compound; system; method; remark; result
OH-terminated amorphous SiO₂ (4.1 OH/nm²); "reaction O-H* + O-AlMe2* → (O)2AlMe* + CH4 (later ligand exchange; following O-H* + AlMe3 → O-AlMe2* + CH4; the grafted Al is bonded to one O and one OH of the surface), 1.45 nm² cell"; transition-state theory on ωB97M-V//r²SCAN+rVV10 with a CCSD(T) cluster correction; "r2SCAN+rVV10 missed its lab check on barriers; a higher saddle may lie on the way; one patch of a glass that a learned potential made"; "log10 of the rate constant of crossing the barrier in s⁻¹ (100 °C) 4.1; log10 of the rate constant of crossing the barrier in s⁻¹ (200 °C) 5.9; log10 of the rate constant of crossing the barrier in s⁻¹ (300 °C) 7.0; log10 of the rate constant of crossing the barrier in s⁻¹ (400 °C) 7.8"
otherwise adsorbate-free GaN(11-20) surface; reaction C2H5* + H* → C2H6(g) (recombinative desorption) at two bonded surface atoms (Ga-C2H5 and N-H), 1.14 nm² cell; transition-state theory on rev-vdW-DF2//r²SCAN+rVV10; r2SCAN+rVV10 missed its lab check on barriers; "log10 of the rate constant of crossing the barrier in s⁻¹ (700 °C) 3.5; log10 of the rate constant of crossing the barrier in s⁻¹ (900 °C) 5.2; log10 of the rate constant of crossing the barrier in s⁻¹ (1100 °C) 6.4"
H-covered Si(100)-(2×1) at 1 ML (one H per dimer atom); reaction Si-H* + ZrCp(NMe2)3 → Si-Zr(C5H5)(NMe2)2* + HNMe2 (ligand exchange on a hydrogen-ended surface), 1.18 nm² cell; transition-state theory on rev-vdW-DF2//r²SCAN+rVV10; "not checked against measurements; a lower path may exist"; "log10 of the rate constant of crossing the barrier in s⁻¹ (from the adsorbed state, 100 °C) 5.3; log10 of the rate constant of crossing the barrier in s⁻¹ (from the adsorbed state, 200 °C) 6.8; log10 of the rate constant of crossing the barrier in s⁻¹ (from the adsorbed state, 300 °C) 7.8; log10 of the rate constant of crossing the barrier in s⁻¹ (from the adsorbed state, 400 °C) 8.5"
H/Si(110) surface, H-covered everywhere but the reaction site; "reaction SiH2Cl2(g) → SiHCl2* + H* (dissociative adsorption; SiHCl2 goes to the Ge atom and H to the Si atom) at two bonded surface atoms (bare Si and bare Ge), 1.25 nm² cell"; transition-state theory on rev-vdW-DF2//r²SCAN+rVV10; r2SCAN+rVV10 missed its lab check on barriers; "log10 of the rate constant of crossing the barrier in s⁻¹ (from the adsorbed state, 800 °C) 9.6; log10 of the rate constant of crossing the barrier in s⁻¹ (from the adsorbed state, 1000 °C) 9.9"
bare beta-Si₃N₄(0001); "etch step *NH2 + *NH → *N + NH3(g) (NH3 forming from NH2 and a neighbouring NH; once the site has reacted with 3 HF), 1.50 nm² cell"; transition-state theory on rev-vdW-DF2//r²SCAN+rVV10; "not checked against measurements; the initial surface may have a lower form; the products lie above the transition state; the surface is metastable, as it has a lower form"; "log10 of the rate constant of crossing the barrier in s⁻¹ (25 °C) -0.7; log10 of the rate constant of crossing the barrier in s⁻¹ (250 °C) 5.3; log10 of the rate constant of crossing the barrier in s⁻¹ (600 °C) 8.6"
aminated monoclinic HfO₂(001), with 3.8 bridging NH₂ and 3.8 bridging OH per nm²; etch step *Hf + *NH2 + HF(g) + H2O(g) → *Hf-F + H2O(g) + NH3(g) (HF turning NH2 into NH3, with H2O as the proton's relay), 1.06 nm² cell; transition-state theory on HSE06-D3(BJ)//r²SCAN+rVV10; "not checked against measurements; the products lie above the transition state; the surface is metastable, as it has a lower form"; log10 of the rate constant of crossing the barrier in s⁻¹ (from the adsorbed state, 25 °C) 11.8